When TaNbN2 in P-6m2 (+3.6% biaxial strain in the (10-10) plane, other dimensions held) is calculated with WC, the near-Fermi-level density of states (DOS, window half-width ≈ 0.2 eV) is 0.198 states/eV per atom and the ⟨vF⟩ is 3.917 10⁵ m/s. We ran r2SCAN on Ge3Si5 in Amm2 (+3% biaxial strain in the (001) plane) and found that its length of lattice vector a is 4.022 Å, its b-axis length is 8.036 Å, its c-axis lattice parameter is 10.78 Å, its mass per unit volume is 3.414 g cm⁻³, its mean distance to the closest neighbouring atom is 2.407 Å and its shortest bond length from Ge to its first coordination sphere is 2.418 Å.